Simulation summary

HfZrNi2Sn2 intermetallic [Pm] by r2SCAN meta-GGA -> hafnium 5d occupation number per atom 3.1, occupied Hf 5d band center relative to the valence band maximum -2.08 eV, zirconium 4d occupation number per atom 3.1, occupied Zr 4d band center relative to the valence band maximum -1.95 eV, nickel 3d occupation number per atom 8.8, occupied Ni 3d band center relative to the valence band maximum -2.04 eV
Ni(NH3)4(NO2)2 [C2/m] by r2SCAN+U+rVV10 -> hydrogen 1s occupation number per atom 0.5, occupied H 1s band center relative to the valence band maximum -7.26 eV
BaCuO2Br [Cmcm] by r2SCAN meta-GGA -> mean atoms-in-molecules (AIM) basin volume for Ba 25.7 Å3, mean atoms-in-molecules (AIM) basin volume for Cu 11.9 Å3, mean atoms-in-molecules (AIM) basin volume for O 15.3 Å3, mean atoms-in-molecules (AIM) basin volume for Br 41.0 Å3
MnAu4In intermetallic [P4/mmm] by r2SCAN meta-GGA -> ρλ product along the least favorable axis 47.7 ×10⁻¹⁶ Ω m²
K2YF6 [P-62m] by HSE06 hybrid DFT -> largest magnitude of the magnetisation integrated over one F-centred atomic sphere 0.21 μ_B
C9H9Br3 [P-1] by r2SCAN+rVV10 -> E_above_hull 117 meV per atom, cohesive energy 4.57 eV per atom, mass density 2.45 g cm⁻³
ZrMoMn intermetallic [Imma] by r2SCAN meta-GGA -> formation energy per atom -0.11 eV per atom
Cs3AgPd2F9 (cesium silver palladium fluoride) [P-3m1] by r2SCAN meta-GGA -> V/N 16.9 Å3/atom
Cs4P2Se9 [C2/c] by r2SCAN+rVV10 -> hole effective mass at 16° from [10−1] 5.4 m_e, b-axis hole effective mass 7.1 m_e, hole effective mass at 19° from [101] 10 m_e
Cu3CrS4 (copper chromium sulfide) [I-42m] by r2SCAN meta-GGA -> ρλ product along the least favorable axis 50.4 ×10⁻¹⁶ Ω m², degree of transport spin polarisation 100 %
V3MoAl intermetallic [P-1] by r2SCAN meta-GGA -> mean Bader charge on vanadium atoms 0.28 e, mean Bader charge on molybdenum atoms -0.73 e, mean Bader charge on aluminum atoms -0.10 e
Nb6SbTe [Pm-3] by r2SCAN meta-GGA -> Fermi-level DOS including spin-orbit effects 0.41 per eV per atom
Au2GaGe [R3m] by r2SCAN meta-GGA -> Au 5d partial density of states at the Fermi level per eV per Au atom 0.10, Ga 4s partial density of states at the Fermi level per eV per Ga atom 0.14, Ga 4p partial density of states at the Fermi level per eV per Ga atom 0.35, Ge 4s partial density of states at the Fermi level per eV per Ge atom 0.10, Ge 4p partial density of states at the Fermi level per eV per Ge atom 0.54
FePtCu intermetallic [Imm2] by r2SCAN meta-GGA -> minimum Fe–Cu interatomic distance 2.63 Å, minimum Pt–Cu interatomic distance 2.63 Å
Cs2Ag2TiSe4 (cesium silver titanium selenide) [C222] by r2SCAN+rVV10 -> cesium 5p occupation number per atom 6.0, occupied Cs 5p band center relative to the valence band maximum -8.51 eV, silver 4d occupation number per atom 9.8, occupied Ag 4d band center relative to the valence band maximum -3.67 eV, titanium 3d occupation number per atom 2.8, occupied Ti 3d band center relative to the valence band maximum -2.18 eV
SrRhAl2 intermetallic [Cmcm] by r2SCAN meta-GGA -> volume-normalized absorption cross section of a small nanosphere in water (400–700 nm) 31 μm²/μm³, volume-normalized absorption cross section of a small nanosphere in water (700–1350 nm) 6.1 μm²/μm³
ZnC4N4H2S6 [Pbcn] by r2SCAN+rVV10 -> E_above_hull 253 meV per atom, cohesive energy 4.34 eV per atom, mass density 2.19 g cm⁻³
RaWO4 [I41/a] by r2SCAN meta-GGA -> radium electric field gradient (V_zz) -13.9 ×10²¹ V/m², (V_xx − V_yy)/V_zz at the Ra site 0.00, tungsten electric field gradient (V_zz) 8.16 ×10²¹ V/m², (V_xx − V_yy)/V_zz at the W site 0.00, oxygen electric field gradient (V_zz) 1.63 ×10²¹ V/m², (V_xx − V_yy)/V_zz at the O site 0.34
Sb2Po2Se [R-3m] by r2SCAN+rVV10 -> DOS at the Fermi level 0.001 per eV per atom
C9H9Cl2NO [P-1] by r2SCAN+rVV10 -> stiffness coefficient c24 -1.8 GPa, stiffness coefficient c25 1.1 GPa, stiffness coefficient c26 2.0 GPa, stiffness coefficient c34 -2.6 GPa, stiffness coefficient c35 4.6 GPa, stiffness coefficient c36 2.0 GPa
SrAg2AlS4 (strontium silver aluminum sulfide) [I222] by r2SCAN meta-GGA -> stiffness coefficient c44 20.6 GPa, stiffness coefficient c55 19.0 GPa, stiffness coefficient c66 24.6 GPa
shandite-type Ni3Sn2S2, 119Sn Mössbauer spectrum by r2SCAN meta-GGA -> mean IS (vs. CaSnO3 or SnO2) 2.54 mm/s
PbCl2-type barium dichloride by r2SCAN+rVV10 -> modulus of elasticity in shear 14.7 GPa, tensile modulus 38.9 GPa, transverse contraction ratio 0.32, mass density 3.99 g cm⁻³, B 36.2 GPa, A^U 0.32; vs experiment: density 3.9 g/cm³ (298 K), bulk modulus 47.2 GPa
Tl2HgGe2Cl6 [P-1] by r2SCAN+rVV10 -> V/N 29.0 Å3/atom
TaZn2In intermetallic [P4/mmm] by r2SCAN meta-GGA -> volume-normalized absorption cross section of a small nanosphere in water (400–700 nm) 12 μm²/μm³, volume-normalized absorption cross section of a small nanosphere in water (700–1350 nm) 7.3 μm²/μm³
Y6PtP2Se3 [C2/m] by r2SCAN meta-GGA -> CIELAB lightness L* 53, a* (CIELAB colour) 4, b* -7, CIELAB chroma C* 8
TbCo12B6 [R-3m] by r2SCAN meta-GGA -> plasma frequency ω_p 2.76 eV, root mean square (RMS) electron velocity on the Fermi surface 2.21 ×10⁵ m/s, electrical resistivity times electron MFP 17.0 ×10⁻¹⁶ Ω m², minimum plasma frequency 2.45 eV, ω_p,max 2.90 eV, ρ × λ (best axis) 16.8 ×10⁻¹⁶ Ω m²
PbCd3Cl8 (lead cadmium chloride) [R-3m] by r2SCAN+rVV10 -> occupied Cl 3p band center relative to the valence band maximum -2.08 eV
Ag2PdO2 (silver palladium oxide) [Immm] by r2SCAN meta-GGA -> mean atoms-in-molecules (AIM) basin volume for Ag 16.7 Å3, mean atoms-in-molecules (AIM) basin volume for Pd 14.2 Å3, mean atoms-in-molecules (AIM) basin volume for O 10.3 Å3
La2PtSn2 [C2/m] by r2SCAN meta-GGA -> imaginary part of the interband dielectric function at 3 eV 13, imaginary part of the interband dielectric function at 5 eV 9.1
Mg4PdPt2Au intermetallic [R-3m] by r2SCAN meta-GGA -> mass density 10.2 g cm⁻³
Zr2Al3 intermetallic [P4/m] by r2SCAN meta-GGA -> modulus of elasticity in shear 76.1 GPa, tensile modulus 185 GPa, transverse contraction ratio 0.21, mass density 4.71 g cm⁻³, B 107 GPa, A^U 0.39; vs experiment: Zr2Al3 (Fdd2): density 4.7 g/cm³ (X-ray density)